| crystal | system | functional | remark | trap energy E_T − E_V for the +2/+1 transition, with E_V of 4H-SiC [eV] | trap energy E_T − E_V for the -1/-2 transition, with E_V of 4H-SiC [eV] |
|---|---|---|---|---|---|
| a Si vacancy near the interface of SiO2 on 4H-SiC(11-20) | 2.3 Å into the 4H-SiC from interface 1 | HISS | one site in one model; the defect moves or rebonds away from this site; the same calculation in HSE06 missed its lab check | 1.26 | 3.02 |